Computed values

Q: What does vdW-DF give for SnReF6 (space group R-3) (lattice fixed to that of PbReF6)?
A: The magnetic moment is 0.38 μB/atom.